DFT results

When tetragonal Pt12Y3Sb [P4/mmm] is calculated with r2SCAN meta-GGA, the absorptive part of the interband relative permittivity at 0.5 eV is 45, the absorptive part of the interband relative permittivity at 0.75 eV is 37, the absorptive part of the interband relative permittivity at 1 eV is 36, the absorptive part of the interband relative permittivity at 1.25 eV is 29, the absorptive part of the interband relative permittivity at 1.5 eV is 23 and the absorptive part of the interband relative permittivity at 2 eV is 24.
We ran r2SCAN+rVV10 on tetragonal Ag3MgBa2Sb4 [P-4m2] and found that its absorptive part of the interband relative permittivity at 3 eV is 16 and its absorptive part of the interband relative permittivity at 5 eV is 7.5.
When tetragonal AuPdHf [P4/nmm] is calculated with r2SCAN meta-GGA, the absorptive part of the interband relative permittivity at 3 eV is 17 and the absorptive part of the interband relative permittivity at 5 eV is 14.
We ran r2SCAN meta-GGA on CaPtAgAl5 [Imm2] and found that its absorptive part of the interband relative permittivity at 0.5 eV is 32, its absorptive part of the interband relative permittivity at 0.75 eV is 30, its absorptive part of the interband relative permittivity at 1 eV is 34, its absorptive part of the interband relative permittivity at 1.25 eV is 29, its absorptive part of the interband relative permittivity at 1.5 eV is 24 and its absorptive part of the interband relative permittivity at 2 eV is 23.